The etch step (*Ge)2(*GeH)Si(OH) + H2O(g) → (*Ge)(*GeH)Si(OH)2 + *GeH (H2O breaking the Si-Ge back bond) on dimerized Si0.5Ge0.5(100) with OH at the Si end and H at the Ge end of each dimer, on alternating sides of the row (site: Si, initial bonds: O 1.66 Å, Ge 2.38 Å, Ge 2.39 Å, Ge 2.46 Å, bond broken: 2.39 Å, cell area: 1.22 nm²) was studied in r2SCAN+rVV10 (remark: one random arrangement of the alloy), where its Si-O distance at the transition state (a bond that the reaction forms) equals 1.84 Å, its Ge-H distance at the transition state (a bond that the reaction forms) equals 2.15 Å, its scissile O–H bond length in the transition structure equals 1.02 angstrom and its scissile Si–Ge bond length in the transition structure equals 3.14 angstrom. Within r2SCAN+rVV10, the reaction O-SiH2Me* + H2O → O-SiHMe(OH)* + H2 (co-reactant's ligand exchange; following O-H* + SiH3Me → O-SiH2Me* + H2; the grafted Si is bonded to one O of the surface) on SiO2 (amorphous, OH coverage 4.1 nm⁻²) (1.45 nm² supercell) (remark: one patch of a glass that a learned potential made) is found to have a saddle-point distance R(Si···O) of the bond formed in the reaction of 1.79 angstrom, a saddle-point distance R(H···O) of the bond formed in the reaction of 1.43 angstrom, a H–H separation in the transition state (bond formed in the reaction) of 1.03 angstrom, a transition-state O-H bond length, shorter of the two bonds broken of 1.05 angstrom, an interatomic O-H distance at the TS for the longer of two bonds that break of 1.19 angstrom and a TS bond length of the scissile Si-H bond of 1.74 angstrom.